Calculated properties

When a hexagonal Ir2Ba3O9(0001) slab in P6_3/mmc, No. 194 is calculated with r2SCAN, the ionisation energy is 4.87 eV.
When tetragonal ZnCdAs4 in P4_1, No. 76 (temperature: 900, bands: hse06, doping: 19) is calculated with Boltzmann transport at a constant relaxation time (r2SCAN's bands fitted to HSE06's, with spin-orbit coupling), the CRTA Seebeck coefficient α at 900 K for 10¹⁹ cm⁻³ electron doping is -470 μV/K, the electron conductivity effective mass at 900 K and a carrier concentration of 10¹⁹ cm⁻³ is 0.61 m_e, the Nv*K* for 10¹⁹ electrons/cm³ at T = 900 K is 3.1, the maximum n-type power factor at 900 K (τ = 10 fs) is 48.2 μW/(cm K²), the maximum n-type power factor along the best axis at 900 K (τ = 10 fs) is 64.1 μW/(cm K²) and the best-to-worst-axis S²σ ratio at 900 K, at the electron concentration that maximises the best-axis S²σ is 3.8.
When a rhombohedral ZnSi2S(0001) slab in R3m, No. 160 is calculated with r2SCAN+rVV10, the surface energy σ is 1.05 J/m².
When orthorhombic Ag2Pd2Lu in Cmmm, No. 65 is calculated with the RPA on formation and cohesion (on r2SCAN's orbitals), the ACFDT-RPA formation energy is -0.60 eV per atom and the cohesive energy in the random-phase approximation is 3.94 eV per atom.
When rhombohedral Al2NdLaO6 in R32, No. 155 is calculated with r2SCAN, the atomic volume is 10.8 Å³ per atom.
When B3O3N in R32 is calculated with HSE06, the net magnetization is 0.00 μ_B/atom.
When a trigonal Ru3Ti2Sc(01-11) slab in P-3m1, No. 164 is calculated with r2SCAN, the WF is 3.87 eV.
When tetragonal AlBe2CuS4 in I-4, No. 82 is calculated with r2SCAN, the ρ is 3.02 g/cm³, the decomposition energy ΔEd (compound minus competing phases) is 17 meV atom⁻¹ and the cohesive energy Ec is 4.44 eV per atom.